compound	space group	system	theory	remark	result
free pair of neutral sulfur and bismuth atoms	-	lowest state identified, negative values mean the bismuth end is negative	scalar-relativistic r2SCAN	-	dipole moment with the atoms 2.2 Å apart 2.62 D
ditantalum silicide	I4/mcm	at the r2SCAN equilibrium geometry	LAK + Boltzmann transport with a constant mean free path	the same calculation in r2SCAN missed its lab check	effective carrier density derived from the magnitude of the averaged Hall coefficient at 295 K 7.83 ×10²² cm⁻³; μ$_H$/λ at 295 K (mean free path λ in nm) 0.495 cm²/Vs
wurtzite AlN with B on 4.17% of the cation sites	-	(0001) film at 0% biaxial strain, one quasi-random Al46B2N48 cell	r²SCAN	the same calculation in r2SCAN+rVV10 missed its lab check	thickness-extensional coupling factor squared, k_t² 5.9 %
amorphous InGaZnO$_4$ cooled from the melt at 270 K/ps	-	Zn atom (bonded to 4 O; 2.46 Å from the defect) at an O vacancy (charge +2; the missing O was bonded to 1 In, 1 Ga and 2 Zn; nearest metals In at 2.2 Å, Ga at 2.4 Å, Zn at 2.4 Å, Zn at 2.5 Å and In at 3.6 Å)	r²SCAN	such values missed their lab check; a learned potential made the glass	zinc-67 quadrupolar coupling C_Q 42.6 MHz; η$_Q$ 0.69
m-hafnium(IV) oxide	-	Fe$_{\mathrm{Hf}}$ defect, charge -1, spin 5/2, about C1 symmetry, nucleus: O with 3 Hf at 2.13 to 2.24 Å and 1 Fe at 2.17 Å, 2.17 Å from the atom with the most spin	HSE	-	¹⁷O A-tensor eigenvalue of smallest magnitude -5.96 MHz; ¹⁷O A-tensor eigenvalue of intermediate magnitude -6.57 MHz; oxygen-17 hyperfine interaction tensor eigenvalue farthest from zero -12.8 MHz; core-polarisation term of the isotropic ¹⁷O HFCC 1.78 MHz
α-aluminum(III) oxide	-	Co$_{\mathrm{i}}$ defect, most favourable atomic arrangement for each defect charge	DD-r2SCAN	the supercell may bias an open shell's anisotropy; not checked against measurements	biaxial strain coefficient of the formation energy ((001) plane, tensile strain positive) in charge state +1, Fermi energy at the valence-band maximum -91 meV/%; slope of defect formation energy vs. tensile strain, uniaxial stress along [100], charge +1, Fermi level at the valence band edge -32 meV/%
loss of one H atom from adsorbed SiH$_4$ to the Ru(0001) surface, leaving SiH$_3$* and H*, at a silicon precoverage of 11.8 atoms per nm²	-	slab cell with a surface area of 1.02 nm²	rev-vdW-DF2	not checked against measurements; an adsorbed state may be short-lived; the surface itself rearranges; the layer rearranges into a lower form than its reference; the layer has a lower arrangement that the search missed	ΔE of reaction with adsorbates at infinite separation -1.48 eV
(Zn, W)-codoped w-AlN with Zn on 6.25% and W on 2.08% of cation sites	-	zero pressure, one Al$_{44}$Zn$_3$WN$_{48}$ SQS	GGA-PBEsol	the same calculation in HSE06 missed its lab check	theoretical VBM–CBM gap (counting any defect levels) 1.62 eV
interstitial F in amorphous In-Ga oxide (In:Ga = 1:5)	-	at a site where it rests at charge -1 as a fluoride ion, with F bonded to Ga at 1.93 Å, Ga at 1.99 Å, Fermi level at the conduction band minimum, against ½F2	DD-PBE0	a learned potential made the glass; not checked against measurements; one site in one model	E^f (q = -1) -4.08 eV
cubic yttrium sesquioxide	-	Al$_{\mathrm{Y}}$ defect, most favourable atomic arrangement for each defect charge	DD-r2SCAN	not checked against measurements	relaxation volume ΔV$_{rel}$ of the 0 charge state -13.3 Å^3; lowest (most negative or least positive) strain derivative of the formation energy among defect orientations, (001) biaxial tension, q = 0 99 meV/%; maximum dE_f/dε over defect orientations for biaxial tensile strain in the (001) plane, charge state 0 145 meV/%; minimum ∂E$_{form}$/∂ε over orientations, uniaxial tension along [110] with lateral relaxation, charge state 0 11 meV/%; maximum ∂E$_{form}$/∂ε over orientations, uniaxial tension along [110] with lateral relaxation, charge state 0 69 meV/%
amorphous SiBCN with 8% H (modelled as Si28B24N54C8H10)	-	reaction Si-N + NH3 → Si-NH2 + H-N of one molecule with one Si-N bond, at one 1.84 Å bond picked for a low transition state and for a low product, with the attacked Si bonded to 4 N, and the leaving N to 3 Si at angles of 108° and 129° to the bond	r2SCAN+rVV10	this method missed its lab check on reaction energies; the glass is a bond-switching model; this glass's gap and easiest reactions may be those of defects	product-state energy with the free molecule plus empty glass as the zero of energy (negative = more stable) -1.71 eV
intact Hf–O bond near the amorphous HfO$_2$/amorphous InGa$_3$Zn$_2$O$_8$ interface	-	1.6 Å into the amorphous HfO2 from interface 2, total charge 0, reaction: Hf-O + HF → Hf-F + H-O	r²SCAN	one path at one site in one model; a doubtful saddle; no saddle lies above both ends; more than one step, with one saddle converged; not checked against measurements	energy of the transition state with respect to the neutral site plus free HF 0.60 eV